La$_7$TeI$_{12}$ (R$\bar{3}$, rhombohedral) by r2SCAN+rVV10 → formation energy -1.64 eV/atom
Nb$_2$Se$_2$S (P2$_1$/m, monoclinic) by r2SCAN+rVV10 → formation energy -1.07 eV/atom
wolframite-type MnMoO4 (P2/c) by r2SCAN+rVV10 → formation energy -2.20 eV/atom [observed: MnMoO4 (C2/m): formation enthalpy = -284.8 kcal/mol, or -2.058 eV/atom (298 K, solution calorimetry)]
L21 Cu$_2$ZrAl by DFT (r2SCAN) → formation energy -0.39 eV/atom
CuCd2AlSe4 (I-42m) by r2SCAN+rVV10 → formation energy -0.72 eV/atom
Ag7Cd16Ga9S32 (Cm), no spin by r2SCANh → formation energy -0.74 eV/atom
double perovskite barium calcium tungstate (Fm$\bar{3}$m, cubic) by PBE0 → formation energy -2.87 eV/atom
ordered Mo$_3$Ge$_{0.25}$Si$_{0.75}$ (Pmmm, orthorhombic) by DFT (r2SCAN) → formation energy -0.29 eV/atom